ordered Hf₀.₅Zr₀.₅O₂ in No. 7, pair made of a strontium substitutional on hafnium and a vacancy on the oxygen sublattice, polar orthorhombic phase, Hf and Zr in alternate (001) planes, charge -1, spin 1/2, on the O site with 2 Hf and 1 Zr at a mean 2.11 Å, about C1 symmetry, nucleus: O with 2 Hf at 2.09 to 2.33 Å and 2 Zr at 2.16 to 2.24 Å, 2.24 Å from the atom with the most spin
functional: r²SCAN on HSE06 geometries
remark: the sign means little, as η is near 1
quadrupolar coupling constant χ of oxygen-17: -1.06 MHz

polar orthorhombic hafnium(IV) oxide in No. 29, pair made of an yttrium substitutional on hafnium and a zirconium substitutional on hafnium, charge 0, spin 1/2, about C1 symmetry, nucleus: O with 3 Hf at 2.13 to 2.25 Å and 1 O at 2.35 Å, with the most spin
functional: r²SCAN on HSE06 geometries
remark: the electron may be partly the host's own
quadrupolar coupling constant χ of oxygen-17: -7.79 MHz
local spin population from Voronoi analysis: 0.519 electrons